Computed values

PBEsol run on orthorhombic cesium lead bromide (CsPbBr3) (Amm2, no. 38) (remark: doubtful: it includes the strain energy of another functional's geometry) finished: energy relative to the I4/mcm structure = 1.28 meV/atom